ZrGeSb in Pnma, wavelength: 633, thickness: 10 by PBEsol, from the optical spectrum -> plasma frequency ω_p of the free electrons 3.48 eV
SrRh4Ga6 in P-6m2 by r²SCAN, from the optical spectrum -> plasma frequency ω_p of the free electrons 4.18 eV
LuFe2Si2 in I4/mmm, wavelength: 633, thickness: 10 by PBEsol, from the optical spectrum -> plasma frequency ω_p of the free electrons 3.77 eV
HfTaB3 in Cmcm by r²SCAN, from the optical spectrum -> plasma frequency ω_p of the free electrons 4.26 eV
Sr4In3Ge4 in C2/m by r²SCAN, from the optical spectrum -> plasma frequency ω_p of the free electrons 2.63 eV
BaCaCu2Si2 in P-3m1 by r²SCAN, from the optical spectrum -> plasma frequency ω_p of the free electrons 4.77 eV
Mg3VPt4 in I4/mmm, wavelength: 633, thickness: 10 by r²SCAN, from the optical spectrum -> plasma frequency ω_p of the free electrons 5.29 eV
AgTe2 in P21/c, wavelength: 633, thickness: 10 by r²SCAN+rVV10, from the optical spectrum -> plasma frequency ω_p of the free electrons 3.40 eV